According to r²SCAN, O at an interstitial site (O_i) in CsAu3 (R-3m) has a binding energy for single-O insertion of 1.13 eV, an effective volume of one added oxygen atom of 14.5 Å3 and a net cell magnetic moment change ΔM for one added O atom of 0.00 μ_B.